DFT results

Crystal  Case  Theory  Lowest Wiberg bond order from Cr to the ligand's phenolic O  Highest Wiberg bond order from Cr to the ligand's phenolic O  Lowest Cr–OH2 Wiberg bond index  max. WBI(Cr–OH2)
[Cr(C₆H₄O₂)₂(H₂O)₂]- (solvent: water)  octahedral, quartet, ligand bound by 4 phenolic O; ligand, in any protonation state: catecholate  ωB97M-V/SMD//B3LYP-D4 with no outer waters  0.44  0.50  0.23  0.24